Calculated properties

bare Co(0001), surface Co atom (bonded to 9 Co, and to C and O of the adsorbate; 0.1 Å above the adsorbate-free surface's top heavy atom) beside intact adsorbed acetone, coverage 1.19 per nm² by r2SCAN ΔSCF on r2SCAN+rVV10 geometries (remark: about the mean of a spin-split line) → Co 2p3/2 core-level shift with respect to the substrate line -0.01 eV, Co 2p3/2 core-level shift excluding final-state screening, relative to the same line of the substrate -0.18 eV, core-hole screening contribution to the Co 2p3/2 BE shift relative to the substrate signal 0.17 eV
clean Si-Co-Si trilayer-terminated CoSi2(111), surface Co atom (bonded to 7 Si, and to In of the adsorbate; 0.6 Å below the adsorbate-free surface's top heavy atom) beside intact adsorbed InMe3, at a coverage of 0.91/nm² by r2SCAN ΔSCF on r2SCAN+rVV10 geometries (remark: its lab check passed, but had no case like this; at best metastable, as a reacted form is lower) → Co 2p3/2 core-level shift with respect to the substrate line -0.24 eV, Co 2p3/2 core-level shift excluding final-state screening, relative to the same line of the substrate -0.11 eV, core-hole screening contribution to the Co 2p3/2 BE shift relative to the substrate signal -0.13 eV